Computed values

compound	space group	case	functional	remark	result
cubic Ti3Te	Pm-3n, #223	-	LDA+SOC	-	DOS within ~0.4 eV of E_F 1.400 states/eV per atom
hexagonal CuAl5	P-6m2, #187	neutral Cu antisite on the Al site (site 2 of 3), 24-atom cell, Cu-rich	LDA	doubtful: it includes the strain energy of another functional's geometry	formation energy 0.00 eV